Computed values

| compound | space group | system | method | remark | result |
|---|---|---|---|---|---|
| AlN(10-10), with one NH2 on each top Al and one H on each top N, after adsorbing 1.1 HCl per nm² | - | 0.93 nm² cell | r2SCAN+rVV10 | - | Q_Bader (mean, before modification) of surface N that ends up bonded to 1 added H -1.55 e; mean QTAIM (Bader) atomic charge of surface N in the modified surface, 1 added H attached -1.39 e |
| wurtzite indium nitride | P6_3mc | H incorporated on the N sublattice (H_N), charge +2, no free-carrier scattering, averaged over directions | HSE06 (partly with r2SCAN force constants) + T-matrix and Boltzmann transport | the same calculation in r2SCAN missed its lab check on dopants that give free carriers; the defect's scattering is probably a little low; rough, as an atom is too loosely held to be harmonic | 300 K lattice thermal conductivity at a defect density of 1E17 cm-3 131 W/(m·K); lattice thermal conductivity at 300 K for a defect concentration of 1 × 10¹⁸ cm⁻³ 125 W/(m·K); phonon contribution to the thermal conductivity at 300 K with 1 × 10¹⁹ defects per cm³ 95.0 W/(m·K); κph (T = 300 K, N_def = 1 × 10²⁰ cm⁻³) 42.7 W/(m·K); lattice thermal conductivity κL (300 K, 1e21 defects/cm³) 14.2 W/(m·K) |